Calculated properties

compound & system & method & remark & peak position of the electron-impact ionization cross section [eV] \\
\hline
gaseous AlMe(iBu) & name: isobutyl(methyl)aluminium & binary-encounter-Bethe (BEB) theory on G0W0 levels//ωB97X-D3(BJ) & not checked against measurements & 66 \\
gaseous In(OMe)2 & name: dimethoxoindium & binary-encounter-Bethe (BEB) theory on G0W0 levels//ωB97X-D3(BJ) & not checked against measurements & 82 \\
gaseous SbCl2 & name: antimony dichloride & binary-encounter-Bethe (BEB) theory on G0W0 levels//ωB97X-D3(BJ) & not checked against measurements & 61 \\
gaseous AlH(AsH3) & name: (arsine)hydridoaluminium & binary-encounter-Bethe (BEB) theory on G0W0 levels//ωB97X-D3(BJ) & not checked against measurements & 48 \\
gaseous Te(tBu)2 & name: bis(tert-butyl)tellurium & binary-encounter-Bethe (BEB) theory on G0W0 levels//ωB97X-D3(BJ) & not checked against measurements & 66 \\
gaseous SI2 & name: sulfur diiodide & binary-encounter-Bethe (BEB) theory on G0W0 levels//ωB97X-D3(BJ) & not checked against measurements & 54 \\
gaseous Sn(allyl)2 & name: bis(allyl)tin & binary-encounter-Bethe (BEB) theory on G0W0 levels//ωB97X-D3(BJ) & not checked against measurements & 64 \\
gaseous SnH2Br & name: bromodihydridotin & binary-encounter-Bethe (BEB) theory on G0W0 levels//ωB97X-D3(BJ) & not checked against measurements & 54 \\
gaseous SiH(OH)2 & name: hydridodihydroxosilicon & binary-encounter-Bethe (BEB) theory on G0W0 levels//ωB97X-D3(BJ) & not checked against measurements & 80 \\
gaseous InF(NH2)2 & name: diamidofluoroindium & binary-encounter-Bethe (BEB) theory on G0W0 levels//ωB97X-D3(BJ) & not checked against measurements & 90 \\
gaseous InMe(dmp) & name: (3-dimethylaminopropyl)(methyl)indium & binary-encounter-Bethe (BEB) theory on G0W0 levels//ωB97X-D3(BJ) & not checked against measurements & 72 \\
gaseous InEt2 & name: diethylindium & binary-encounter-Bethe (BEB) theory on G0W0 levels//ωB97X-D3(BJ) & not checked against measurements & 70 \\